Computed values

Within LDA, Te₄Sb₃AsI₄ (space group Cm) (remark: doubtful) is found to have an electron effective mass of 0.20 m_e.

Within SevenNet-l3i5 (machine-learned potential), Cs2BiOF5 (space group I4mm) is found to have an atomic volume of 24.2 A^3/atom.

Pb4SnTe5 (space group Immm) was studied in HSE06, where its calculated bandgap equals 0.89 eV. In the lab, Pb0.8Sn0.2Te (alloy, Fm-3m) shows a band gap of 0.21 eV (300 K, p-type, near-surface region, from extrapolation of capacitance curve, electrolyte capacitance-voltage).

La₂AgAl₇ (space group P4̄m2) was studied in OFR2, where its atomic volume equals 20.7 A^3/atom.

Zn4Sn3GeN8 (space group P1) (at 5 GPa) was studied in PBEsol, where its lowest ω_opt(Γ) (< 0 if imaginary) equals 98.55 cm^-1.

Within r²SCAN, Ti₃VRh₂Pt₂ (space group Fmmm) (remark: not the ground state; doubtful) is found to have an atomic volume of 14.7 A^3/atom.

MgPtPd₂ (space group P4/mmm) was studied in r²SCAN (remark: doubtful), where its mean carrier speed at the Fermi energy equals 3.645 10⁵ m/s.

Within PBEsol, Rb₂Be₂Br₅Cl (space group Cm) is found to have an electron effective mass of 0.37 m_e.

Si₃C (space group C2/m) (-1.5% equibiaxial strain in (001)) was studied in Tersoff (force field) (remark: without LO-TO splitting), where its highest optical phonon frequency at Γ equals 1196 cm^-1.

MnGeN2 (space group P63/mmc) was studied in PBEsol, where its elastic constant C13 equals 125.3 GPa, its elastic constant C33 equals 515.3 GPa, its elastic constant C44 equals 101.4 GPa, its largest atomic spin magnetic moment equals 2.182 Bohr magnetons, its Poisson's ratio (Voigt–Reuss–Hill average) equals 0.256 and its isotropic aggregate VP equals 7.125 km/s. In experiments on MnGeN2 (phase not stated), the ordered moment is 4.8 μB (for Mn, 4.2 K).

Within MS-B86bl, Sr₂PtZn (space group Amm2) is found to have an atomic volume of 29.5 A^3/atom.

Within r²SCAN+D4, In₅AlP₄As₂ (space group P3m1) is found to have an electron effective mass of 0.07 m_e.